We ran r²SCAN on He migration by the interstitial mechanism in Ru2Al3 in I4/mmm (remark: not checked against measurements; reaching this path from the most stable site may cost more) and found that its migration barrier for diffusion in three dimensions (without zero-point energy) is 1.22 eV and its migration barrier for diffusion in three dimensions (with zero-point energy) is 1.20 eV.
We ran PBEsol on rescaled r2SCAN geometries on N migration by the interstitial mechanism in WSi2 in I4/mmm (remark: not checked against measurements) and found that its migration barrier for diffusion in three dimensions (without zero-point energy) is 1.69 eV and its migration barrier for diffusion in three dimensions (with zero-point energy from r2SCAN) is 1.64 eV.
We ran r2SCAN+rVV10 on rescaled r2SCAN geometries on P migration by the interstitial mechanism in MoN in Pnma (at rest P takes a site of N and pushes that atom out) (remark: not checked against measurements; the small cell strains the interstitial, raising its energy; the small cell strains the saddle, raising its energy; a lower path may have been missed; reaching this path from the most stable site may cost more) and found that its migration barrier for diffusion in three dimensions (without zero-point energy) is 3.92 eV and its migration barrier for diffusion in three dimensions (with zero-point energy from r2SCAN) is 3.91 eV.
We ran RPBE on rescaled r2SCAN geometries on P migration by the interstitial mechanism in TiSi in Pnma (remark: not checked against measurements) and found that its migration barrier for diffusion in three dimensions (without zero-point energy) is 2.07 eV and its migration barrier for diffusion in three dimensions (with zero-point energy from r2SCAN) is 2.06 eV.
We ran RPBE on rescaled r2SCAN geometries on Ar_{i} diffusion in WC in P-6m2 (at the energy minimum Ar displaces one C atom and sits on its lattice site) (remark: not checked against measurements; the small cell strains the interstitial, raising its energy; the small cell strains the saddle, raising its energy) and found that its migration barrier for diffusion in three dimensions (without zero-point energy) is 2.77 eV and its migration barrier for diffusion in three dimensions (with zero-point energy from r2SCAN) is 2.76 eV.